Calculated properties

1. SnGeO<sub>4</sub> (I4<sub>1</sub>md), holmium-on-tin substitution, defect formation energy minimized over growth conditions: r2SCAN with HSE06 band edges (remark: further charges may be stable) formation energy in the +1 charge state with the Fermi level at the valence band maximum 3.75 eV, formation energy in the 0 charge state with the Fermi level at the valence band maximum 3.37 eV, formation energy in the -1 charge state with the Fermi level at the valence band maximum 4.21 eV
2. Au2Pt3Ba (P6/mmm), (11-21) facet, terminated by a half-occupied layer of Pt, with BaPt2Au2 beneath: DFT (r2SCAN) mean in-plane tensile surface stress 1.7 N/m
3. MgCaSe2 (R-3m), Ca-site Pr (Pr_Ca): r2SCAN with HSE06 band edges (remark: further charges may be stable; 4f levels left out) trap level Et − Ev (+/0) 2.77 eV, trap depth Ec − Et (+/0) 0.60 eV
4. MoP2O8 (P-3m1): hybrid DFT (HSE06) calculated Eg (monolayer) 2.04 eV
5. lithium orthoantimonate (Li3SbO4) (P2/c), O-site vacancy (V_O), Wyckoff position 4g (0.26, 0.14, 0.02): r2SCAN with HSE06 band edges (remark: further charges may be stable) trap level Et − Ev (2+/+) 2.31 eV, trap depth Ec − Et (2+/+) 2.84 eV, trap level Et − Ev (+/0) 2.42 eV, trap depth Ec − Et (+/0) 2.73 eV
6. MnBa2S3 (Pnma), (101) facet, Mn-terminated, with 2 S beneath, from the bulk band edges: hybrid DFT (HSE06) electron affinity 2.58 eV
7. aluminum nitride (AlN), interstitial Co (Co_i) diffusion, q = +1, unpaired electrons: 2: RPA+ on HSE06's orbitals (remark: this method missed its lab check) energy barrier for diffusion within the (0 0 1) plane 1.68 eV
8. ScYSe3 (C2/m), hole self-trapping: r2SCAN+rVV10 (remark: no self-trapped carrier was found) stabilisation energy of the self-trapped state 0.00 eV
9. Ga3Ti2Zr3 (P63/mcm), (0001) facet, terminated by a half-occupied layer of Ti, with Zr3Ga3 beneath: DFT (r2SCAN) surface relaxation Δz of the outer Ti atoms (relative to the slab center, outward positive) -0.20 Å
10. Y2BiWO8 (Cmmm), (010) surface, ending in 2 O over Y2BiWO4: DFT (r2SCAN) specific surface energy 0.66 J m-2
11. Na2KP3O9 (P-1), Na-site Tb (Tb_Na), 2i site at (0.23, 0.93, 0.83): hybrid DFT (HSE06) (remark: further charges may be stable; 4f levels left out) trap level Et − Ev (2+/+) 5.24 eV, trap depth Ec − Et (2+/+) 1.92 eV
12. chalcopyrite CuBSe2 (I-42d), B-site Si (Si_B): r2SCAN with HSE06 band edges PL FWHM (300 K, hole capture, initial charge -1) 0.22 eV
13. Zr2Si0.25Ir0.75 (I4/mcm), randomly mixed alloy: DFT (r2SCAN) formation energy per atom -0.72 eV/atom
14. NiCsI3 (P63/mmc), (11-20) facet, I-terminated, with CsNiI beneath: r2SCAN+U+rVV10 position of filled surface states above the valence band edge 0.20 eV, mean in-plane tensile surface stress -0.1 N/m
15. In4PtSr (Cmcm), (010) facet, terminated by a half-occupied layer of In, with In beneath: DFT (r2SCAN) specific surface energy 0.79 J m-2
16. Au2AgMg3Y3 (P-62m), (10-10) facet, YMgAg-terminated, with Mg beneath and, on the other side, Mg-terminated, with Au beneath: DFT (r2SCAN) average surface energy 1.16 J m-2, mean tensile surface stress τ (in-plane average) 0.6 N/m